| crystal | symmetry | theory | result | lab value |
|---|---|---|---|---|
| monoclinic MoCrAl3Si | C2, #5 | r2SCAN, quasi-harmonic to first order | direction-averaged linear expansion coefficient αL(300 K) computed with the r2SCAN functional 10.7 ×10⁻⁶ K⁻¹; average linear thermal expansion coefficient from 300 to 1000 K calculated with r2SCAN 11.7 ×10⁻⁶ K⁻¹; r2SCAN Grüneisen parameter γ at 300 K 1.70; thermal pressure coefficient αK_T at 300 K calculated with r²SCAN 4.31 MPa/K | - |
| cubic NaErPd6O8 | Pm-3, #200 | r2SCAN, quasi-harmonic to first order | direction-averaged linear expansion coefficient αL(300 K) computed with the r2SCAN functional 7.3 ×10⁻⁶ K⁻¹; average linear thermal expansion coefficient from 300 to 1000 K calculated with r2SCAN 8.8 ×10⁻⁶ K⁻¹; r2SCAN Grüneisen parameter γ at 300 K 1.38; thermal pressure coefficient αK_T at 300 K calculated with r²SCAN 3.86 MPa/K | - |
| trigonal Ti2NbAu2B4 | P-3, #147 | r2SCAN, quasi-harmonic to first order | direction-averaged linear expansion coefficient αL(300 K) computed with the r2SCAN functional 8.9 ×10⁻⁶ K⁻¹; average linear thermal expansion coefficient from 300 to 1000 K calculated with r2SCAN 10.2 ×10⁻⁶ K⁻¹; r2SCAN Grüneisen parameter γ at 300 K 2.00; thermal pressure coefficient αK_T at 300 K calculated with r²SCAN 5.19 MPa/K | - |
| TaSi2 | Fddd | r2SCAN, quasi-harmonic to first order | direction-averaged linear expansion coefficient αL(300 K) computed with the r2SCAN functional 6.6 ×10⁻⁶ K⁻¹; average linear thermal expansion coefficient from 300 to 1000 K calculated with r2SCAN 6.9 ×10⁻⁶ K⁻¹; r2SCAN Grüneisen parameter γ at 300 K 1.26; thermal pressure coefficient αK_T at 300 K calculated with r²SCAN 3.11 MPa/K | TaSi2 (hexagonal, P6222): linear thermal expansion coefficient = 8.9 10⁻⁶/K |
| cubic WTc2Si | Fm-3m, #225 | r2SCAN, quasi-harmonic to first order | direction-averaged linear expansion coefficient αL(300 K) computed with the r2SCAN functional 6.6 ×10⁻⁶ K⁻¹; average linear thermal expansion coefficient from 300 to 1000 K calculated with r2SCAN 7.0 ×10⁻⁶ K⁻¹; r2SCAN Grüneisen parameter γ at 300 K 2.16; thermal pressure coefficient αK_T at 300 K calculated with r²SCAN 5.90 MPa/K | - |
| rhombohedral PbMn13SeS13 | R3, #146 | r2SCAN, quasi-harmonic to first order | direction-averaged linear expansion coefficient αL(300 K) computed with the r2SCAN functional 16.9 ×10⁻⁶ K⁻¹; average linear thermal expansion coefficient from 300 to 1000 K calculated with r2SCAN 17.6 ×10⁻⁶ K⁻¹; r2SCAN Grüneisen parameter γ at 300 K 1.82; thermal pressure coefficient αK_T at 300 K calculated with r²SCAN 3.89 MPa/K | - |
| CsCuTeS7 | P21 | r2SCAN+rVV10, quasi-harmonic to first order | direction-averaged linear expansion coefficient αL(300 K) computed with the r2SCAN functional 39.3 ×10⁻⁶ K⁻¹; r2SCAN Grüneisen parameter γ at 300 K 0.95; thermal pressure coefficient αK_T at 300 K calculated with r²SCAN 1.26 MPa/K | - |
| hexagonal Hf4In3C2 | P-6m2, #187 | r2SCAN, quasi-harmonic to first order | direction-averaged linear expansion coefficient αL(300 K) computed with the r2SCAN functional 7.4 ×10⁻⁶ K⁻¹; average linear thermal expansion coefficient from 300 to 1000 K calculated with r2SCAN 8.0 ×10⁻⁶ K⁻¹; r2SCAN Grüneisen parameter γ at 300 K 1.38; thermal pressure coefficient αK_T at 300 K calculated with r²SCAN 2.70 MPa/K; αa (300 K, r2SCAN) 7.5 ×10⁻⁶ K⁻¹; αb (300 K, r2SCAN) 7.5 ×10⁻⁶ K⁻¹ | - |